Simulation summary

1. Li₂AgIn (F4̄3m, cubic), (110) surface, 11.5 Å thick film: r2SCAN electron work function 3.88 eV
2. MgZn₂S₃ (P3m1, trigonal): PBEsol unit-cell parameter a 3.850 angstrom, c-axis lattice parameter 9.478 angstrom
3. ordered W₀.₅Mo₀.₅ (Cmmm, orthorhombic): MACE-MPA-0 (machine-learned potential) atomic volume 15.9 Å³ per atom
4. In2Ga3AlAs3P3 (P1): GFN1-xTB (tight binding) K0 66 GPa
5. TiVSi4 (Amm2), (010) surface, 6.9 Å film: PBEsol specific surface energy 2.02 J m⁻²
6. Ge3Si3N8 (R3), neutral Si vacancy, 28-atom cell, from the pure elements: MACE-MPA-0 (machine-learned potential) E_form 8.67 eV
7. ScInAl₂O₆ (R3, rhombohedral), Zn-for-Al substitution (site 1 of 2), site fraction 1/8: r2SCAN total spin magnetic moment of the cell 1 Bohr magnetons, largest on-site spin moment 0.117 Bohr magnetons
8. ordered Na₀.₅Li₀.₅I₃O₈ (P4̄, tetragonal), neutral O monovacancy (site 4 of 4), simulation box of 24 atoms: HSE06 computed maximum gap around the Fermi energy 1.803 eV, computed E_gap (HOMO-LUMO) 1.803 eV
9. titanium diantimonide, (101) film, t ≈ 11 Å, outermost Sb atoms replaced with Pb: PBE electron work function 3.68 eV
10. MgZnO2 (R3m), Y substituting for Mg (site 1 of 2), 1 in 8: PBEsol unit-cell parameter a 3.280 angstrom, c-axis lattice parameter 31.71 angstrom, doped-site bond distance d_avg, averaged over the 4 nearest neighbours 2.122 angstrom, change in cell volume per atom 3.696 %
11. chalcopyrite copper gallium diselenide, (110) surface, 3.9 Å thick film: PBEsol nearest-neighbor distance averaged over all atoms 2.349 angstrom, slab thickness between the outermost nuclei 2.812 angstrom, minimum distance between any two atoms 2.321 angstrom
12. titanium diselenide, sheet: PBE N(E) within ~0.4 eV of EF 0.275 states/eV per atom